Calculated properties

HSE06 gives absorbed moisture (a single H2O, molecular or as two -OH groups) in InGaZnO4 quenched to the amorphous state at 270 K/ps (at a site beside a void where it rests at charge 0 as two hydroxyls, with O bonded to Ga at 2.04 Å, In at 2.15 Å, In at 2.27 Å, and O bonded to Zn at 2.00 Å, In at 2.22 Å, In at 2.35 Å, Fermi level at the conduction band minimum, against water vapour) (remark: a learned potential made the glass; not checked against measurements, and a related check on crystals missed; without dispersion; one site in one model) a formation energy in charge state 0 of -1.31 eV. r2SCAN on r2SCAN+rVV10 geometries predicts that an N atom (in C9H22N3, which has no bond to the surface; bonded to H and 2 C) of reacted N,N'-diisopropyl-N'',N''-dimethylguanidine (turned into C9H22N3 (with H from the slab, with no bond to the surface)) on α-cristobalite SiO2(101) surface with 4.9 single silanol groups per nm² (surface concentration Γ = 0.61 nm⁻²) (remark: other products may be lower) has a ground-state Bader charge of N of -1.29 e, a Bader atomic charge q(N) in the core-hole final state, hole charge counted of -1.22 e and a ΔN_Bader of the adsorbate (core-hole state minus ground state, overestimates charge transfer) of 0.07. r2SCAN+rVV10//rev-vdW-DF2 gives the dissociation of adsorbed CH2N into adsorbed HCN and H on Ru(10-15) (remark: not checked against measurements) a reaction energy at infinite separation of the adsorbed species of -0.55 eV.